Computed values

formula; functional; Δ_rS(298 K, 1 bar) [J/(mol K)]; zero-point energy difference (products minus reactants) [kJ/mol]
addition MoO₂Cl₂(g) + NH₃(g) → MoO(NH₂)(OH)Cl₂(g); ωB97X-D3(BJ); -142.2; 6.5